{"compound": "Ag₂BaSe₄V", "space_group": "I222, No. 23", "method": "SevenNet-l3i5 (machine-learned potential)", "highest zone-center phonon frequency of the computed cell [cm^-1]": 318.1}
{"compound": "Cu₂GeHgS₂Te₂", "space_group": "Fmm2, No. 42", "method": "r2SCAN", "softest optical mode frequency at q = 0 (negative if unstable) [cm^-1]": 18.05}
{"compound": "AlAs₂Ga₂N", "space_group": "P3m1, No. 156", "method": "HSE06", "ΔHf [eV atom⁻¹]": -0.24}
{"compound": "BaBiSr", "space_group": "P4/nmm, No. 129", "method": "PET-OMat-S (machine-learned potential)", "C44 [GPa]": 10.53, "VRH Poisson's ratio": 0.255, "longitudinal acoustic velocity (polycrystalline average) [km/s]": 2.626, "polycrystalline transverse sound velocity [km/s]": 1.505, "θD^el [K]": 141.4}
{"compound": "Se₅TaTe₃W₃", "space_group": "P3m1, No. 156", "system": "As_Se center (site 1 of 5), 1 out of 15", "method": "r2SCAN+rVV10", "substitutional energy [eV]": 1.43}
{"compound": "BaCuIrRh", "space_group": "R3m, No. 160", "method": "BEEF-vdW", "average DOS within approximately ±0.2 eV of the Fermi level [states/eV per atom]": 0.846, "mean Fermi velocity ⟨vF⟩ [10⁵ m/s]": 2.716, "spin polarization near the Fermi level [%]": -37.58, "maximum local spin moment [μ_B]": 0.389}
{"compound": "SiSn", "space_group": "P3̄m1, No. 164", "system": "(101̄0) slab, H-terminated 3.7 Å slab", "method": "PBEsol", "surface energy γ relative to the bulk crystal and gas-phase H₂ [J m⁻²]": 0.251}
{"compound": "AgAlRuTi", "space_group": "I4̄m2, No. 119", "system": "Ru_Ag⁰ center, 36-atom cell, μi = μi(pure element)", "method": "r2SCAN+SOC", "formation enthalpy [eV]": -1.99}
{"compound": "Ag₇AuHf", "space_group": "Imm2, No. 44", "method": "r2SCAN", "calculated density [g/cm³]": 11.74, "mean NN distance [Å]": 2.874, "cell length a [Å]": 4.075, "b-axis length [Å]": 8.922, "unit cell dimension c [Å]": 8.799, "mean Au–neighbor distance (12 nearest neighbors) [Å]": 2.936}
{"compound": "Ni₅PdPt₄", "space_group": "P4/mmm, No. 123", "system": "(101) slab, t_film = 10.6 Å", "method": "vdW-DF2", "average DOS within approximately ±0.2 eV of the Fermi level [states/eV per atom]": 1.472, "spin polarization near the Fermi level [%]": -46.47, "maximum local spin moment [μ_B]": 0.791}
{"compound": "AuCaSrZn", "space_group": "Amm2, No. 38", "method": "PET-OMAD-S (machine-learned potential)", "Hill-averaged shear modulus GH [GPa]": 14.75, "Young's modulus (Voigt–Reuss–Hill average) [GPa]": 38.89, "VRH Poisson's ratio": 0.318, "longitudinal acoustic velocity (polycrystalline average) [km/s]": 3.043, "polycrystalline transverse sound velocity [km/s]": 1.571, "θD^el [K]": 174.3}
{"compound": "Fe3O4", "space_group": "Fd-3m", "system": "Mo substituting for Fe (4-fold site), 1 in 12", "method": "HISS", "total magnetization of the cell [μ_B]": 48, "maximum local spin moment [μ_B]": 4.122}
{"compound": "Ir₈Rh", "space_group": "I4/mmm, No. 139", "system": "(100) slab, t_film = 16.2 Å", "method": "optB88-vdW", "average DOS within approximately ±0.2 eV of the Fermi level [states/eV per atom]": 1.212}
{"compound": "Bi₂InSr", "space_group": "P4/mmm, No. 123", "system": "v_In⁰ center, 32-atom cell, μi = μi(pure element)", "method": "PBEsol", "remark": "doubtful", "formation enthalpy [eV]": 0.38}
{"compound": "GaRhZn₂", "space_group": "P6₃/mmc, No. 194", "system": "Zn_Ga⁰ center, 32 atoms/cell", "method": "PBEsol", "average DOS within approximately ±0.4 eV of the Fermi level [states/eV per atom]": 0.442}
{"compound": "In4GaAsSb4", "space_group": "Imm2", "method": "PBEsol", "ΔHf [eV atom⁻¹]": -0.09}